{"formula": "Sc₂MgIr₄Ga", "sg": "#123", "xc": "PBEsol+SOC", "Tc (μ* = 0.10) [K]": 0.00, "Tc (μ* = 0.16) [K]": 0.00}
{"formula": "K2Sm2IrO7", "sg": "R-3c", "case": "at 600 K", "xc": "r²SCAN", "phononic part of the thermal conductivity [W m-1 K-1]": 1.5, "κL (isotopically pure) [W m-1 K-1]": 1.5, "lattice thermal conductivity including grain-boundary scattering (100 nm grains) [W m-1 K-1]": 1.3, "thermal diffusivity due to phonons [mm²/s]": 0.57, "constant-volume volumetric heat capacity ρc_v [MJ/(m³ K)]": 2.71, "Cv-weighted anharmonic phonon linewidth as % of frequency": 7.7}
{"formula": "KSmP₂S₆", "sg": "#4", "case": "calculated at 300 K", "xc": "r²SCAN", "ω at 50% κph accumulation (100 nm grains) [cm⁻¹]": 33, "ω at 90% κph accumulation (100 nm grains) [cm⁻¹]": 72}
{"formula": "DyNi(SO₄)(OH)₃", "sg": "#62", "xc": "r2SCAN+U", "one-dimensional rms displacement of Dy atoms at 298 K [Å]": 0.086, "one-dimensional rms displacement of Ni atoms at 298 K [Å]": 0.076, "one-dimensional rms displacement of H atoms at 298 K [Å]": 0.151, "one-dimensional rms displacement of S atoms at 298 K [Å]": 0.076, "one-dimensional rms displacement of O atoms at 298 K [Å]": 0.099}
{"formula": "IrSe₂F", "sg": "#12", "case": "calculated at 600 K", "xc": "r²SCAN", "median mean free path of heat-carrying phonons [nm]": 36, "median heat-carrier speed [km s⁻¹]": 2.2, "median phonon scattering time for heat-carrying modes [ps]": 15}
{"formula": "RbNdS2", "sg": "R-3m", "case": "at 600 K", "xc": "r2SCAN+rVV10", "50% thermal conductivity accumulation frequency [cm⁻¹]": 53, "90% thermal conductivity accumulation frequency [cm⁻¹]": 108}
{"formula": "Ca₄O₃F₂", "sg": "#12", "case": "valence-band holes", "xc": "r2SCAN+SOC", "S at carrier concentration 1e+18 cm⁻³ and T = 900 K [uV/K]": 813, "S at carrier concentration 1e+19 cm⁻³ and T = 900 K [uV/K]": 614, "S at carrier concentration 1e+20 cm⁻³ and T = 900 K [uV/K]": 417, "S at carrier concentration 1e+21 cm⁻³ and T = 900 K [uV/K]": 223}
{"formula": "rynersonite (CaTa₂O₆)", "case": "calculated at 600 K", "xc": "r²SCAN", "50% thermal conductivity accumulation frequency [cm⁻¹]": 80, "90% thermal conductivity accumulation frequency [cm⁻¹]": 229}
{"formula": "BaMn₂AsP", "sg": "#107", "xc": "r²SCAN", "vibrational Helmholtz free energy at 50 K [meV atom⁻¹]": 30, "vibrational Helmholtz free energy at 100 K [meV atom⁻¹]": 26, "vibrational Helmholtz free energy at 200 K [meV atom⁻¹]": 5, "vibrational Helmholtz free energy at 298 K [meV atom⁻¹]": -26, "vibrational Helmholtz free energy at 600 K [meV atom⁻¹]": -164, "vibrational Helmholtz free energy at 1000 K [meV atom⁻¹]": -407}
{"formula": "CaAg₂O₄", "sg": "#88", "case": "valence-band holes", "xc": "r2SCAN+SOC", "remark": "The undoped crystal's own electrons and holes change the coefficient by 10 μV/K or more up to 10¹⁸ per cm³ at 900 K, and the second set's often at heavier doping and lower temperature too. Those values hang on the gap, and on giving electrons and holes the same relaxation time. r2SCAN usually makes a gap too narrow. HSE06 gives these bands a gap of 2.48 eV", "highest power factor normalised by the relaxation time at 300 K [×10¹⁰ W/(m K² s)]": 20, "highest power factor normalised by the relaxation time at 600 K [×10¹⁰ W/(m K² s)]": 23, "highest power factor normalised by the relaxation time at 900 K [×10¹⁰ W/(m K² s)]": 24}
{"formula": "LaMoO4Br", "sg": "Pc", "xc": "r²SCAN", "remark": "signs depend on the cell's orientation", "Pockels tensor component r42 (electronic part) [pm/V]": 0.29, "Pockels tensor component r33 (electronic part) [pm/V]": -0.33, "Pockels tensor component r23 (electronic part) [pm/V]": 0.28, "Pockels tensor component r13 (electronic part) [pm/V]": 0.17, "Pockels tensor component r62 (electronic part) [pm/V]": -0.02, "Pockels tensor component r21 (electronic part) [pm/V]": -0.02}
{"formula": "Fe₂VAl", "sg": "#225", "case": "electrons in the conduction band", "xc": "r2SCAN+SOC", "remark": "The undoped crystal's own electrons and holes change the coefficient by 10 μV/K or more up to 10¹⁹ per cm³ at 300 K, up to 10²⁰ at 600 K and up to 10²⁰ at 900 K, and the second set's often at heavier doping and lower temperature too. Those values hang on the gap, and on giving electrons and holes the same relaxation time", "S at carrier concentration 1e+18 cm⁻³ and T = 600 K [uV/K]": -93, "S at carrier concentration 1e+19 cm⁻³ and T = 600 K [uV/K]": -130, "S at carrier concentration 1e+20 cm⁻³ and T = 600 K [uV/K]": -174, "S at carrier concentration 1e+21 cm⁻³ and T = 600 K [uV/K]": -65}
{"formula": "GaSe2", "sg": "P1", "xc": "r2SCAN+rVV10", "cv at 298 K [J/g·K]": 0.311}
{"formula": "BiCrO₃", "sg": "#15", "case": "calculated at 300 K", "xc": "r2SCAN+U", "a-axis lattice thermal conductivity of a single 100 nm grain [W m-1 K-1]": 2.5, "intragrain lattice thermal conductivity along b for a grain size of 100 nm [W m-1 K-1]": 2.7, "intragranular κ_lat along the c axis (grain size 100 nm) [W m-1 K-1]": 2.2}
{"formula": "In3AlSb4", "sg": "I-42m", "case": "holes", "xc": "HSE06+SOC", "S at carrier concentration 1e+18 cm⁻³ and T = 300 K [uV/K]": 405, "S at carrier concentration 1e+19 cm⁻³ and T = 300 K [uV/K]": 218, "S at carrier concentration 1e+20 cm⁻³ and T = 300 K [uV/K]": 76}
{"formula": "PtGeSe₄", "sg": "#12", "xc": "r2SCAN+rVV10", "one-dimensional rms displacement of Pt atoms at 298 K [Å]": 0.072, "one-dimensional rms displacement of Ge atoms at 298 K [Å]": 0.090, "one-dimensional rms displacement of Se atoms at 298 K [Å]": 0.086}
{"formula": "NiAlCr₄S₈", "sg": "#216", "case": "calculated at 300 K", "xc": "r²SCAN", "median mean free path of heat-carrying phonons [nm]": 120, "median heat-carrier speed [km s⁻¹]": 3.3, "median phonon scattering time for heat-carrying modes [ps]": 28}
{"formula": "ilmenite-type ZnGeO3", "sg": "R-3", "xc": "r²SCAN", "temperature coefficient of the conduction band edge at 300 K (fixed lattice) [meV/K]": -0.23, "conduction band edge shift due to zero-point motion in a fixed cell [meV]": -146, "CBM renormalization at 300 K without thermal expansion [meV]": -179}
{"formula": "double perovskite Ba2MgWO6", "sg": "Fm-3m", "case": "holes", "xc": "HSE06+SOC", "S at carrier concentration 1e+18 cm⁻³ and T = 600 K [uV/K]": 825, "S at carrier concentration 1e+19 cm⁻³ and T = 600 K [uV/K]": 627, "S at carrier concentration 1e+20 cm⁻³ and T = 600 K [uV/K]": 428, "S at carrier concentration 1e+21 cm⁻³ and T = 600 K [uV/K]": 232}
{"formula": "BaTiO₃", "sg": "#11", "xc": "r²SCAN", "αh": 6.62, "mean longitudinal optical phonon energy [meV]": 43}
{"formula": "Ag₃TaTe₂Se₂", "sg": "#35", "xc": "r2SCAN+rVV10 and r2SCAN", "wavenumber of the most intense Raman band [cm⁻¹]": 182, "area percentage of the strongest Raman peak": 21, "differential Raman cross section per unit volume of the strongest line [×10⁻⁹ per cm per sr]": 1000, "total Raman efficiency S_tot [×10⁻⁹ per cm per sr]": 4900, "mean ε∞": 5.98}
{"formula": "BaSrMgTeO₆", "sg": "#216", "case": "valence-band holes", "xc": "HSE06+SOC", "S at carrier concentration 1e+18 cm⁻³ and T = 900 K [uV/K]": 838, "S at carrier concentration 1e+19 cm⁻³ and T = 900 K [uV/K]": 640, "S at carrier concentration 1e+20 cm⁻³ and T = 900 K [uV/K]": 441, "S at carrier concentration 1e+21 cm⁻³ and T = 900 K [uV/K]": 244}
{"formula": "MgNiP₂O₇", "sg": "#5", "xc": "PBEsol+U", "wavenumber of the most intense infrared band [cm⁻¹]": 1051, "intensity of the strongest infrared line [km/mol]": 1906, "total intensity of the IR-active modes [km/mol]": 8625, "highest infrared-active longitudinal optical mode frequency [cm⁻¹]": 1203}
{"formula": "SrTi₂O₅", "sg": "#63", "xc": "r²SCAN", "highest phonon frequency ω_max [cm⁻¹]": 757, "highest zone-centre LO frequency [cm⁻¹]": 757, "⟨ωph⟩ [cm⁻¹]": 353, "ΘD from the first moment of the phonon DOS [K]": 677, "largest phonon DOS gap [cm⁻¹]": 0, "zero-point vibrational energy [meV atom⁻¹]": 65.6}